Computed values

Compound & Space group & Case & Theory & Remark & Common logarithm of the equilibrium S-to-host atom ratio in solid solution at 100 °C & Common logarithm of the equilibrium S-to-host atom ratio in solid solution at 400 °C & Common logarithm of the equilibrium S-to-host atom ratio in solid solution at 800 °C \\
\hline
cubic platinum (Pt) & Fm-3m & sulfur in an interstitial position (S_i), under 1 bar of S2, if no compound forms & RPBE on rescaled r2SCAN geometries & not checked against measurements; run without spin, though r2SCAN would give the crystal moments; the small cell strains the interstitial, raising its energy & -32.1 & -20.0 & -14.4 \\
cubic cobalt metal (Co) & Fm-3m & vacancy-trapped sulfur, ferromagnetic, vacancies in equilibrium, under 1 bar each of H2S and H2, if no compound forms & r2SCAN on rescaled RPBE geometries & not checked against measurements; it has a very soft mode at the vacancy, so its vibrations are rough; this functional tends to overestimate metals' moments & -18.5 & -10.4 & -6.5 \\
cubic nickel (Ni) & Fm-3m & vacancy-trapped sulfur, ferromagnetic, vacancies in equilibrium, under 1 bar of S2, if no compound forms & RPBE & not checked against measurements & -5.4 & -4.3 & -3.7 \\
cubic titanium(IV) carbide (TiC) & Fm-3m & sulfur in an interstitial position (S_i), S takes a site of C and pushes that atom out, under 1 bar each of H2S and H2, if no compound forms & r²SCAN & not checked against measurements; the lowest interstitial has a host atom off its site, which may take a high barrier to reach; in the undisturbed crystal it would dissolve less, bind to vacancies much more strongly and perhaps move faster & -45.9 & -26.2 & -16.9 \\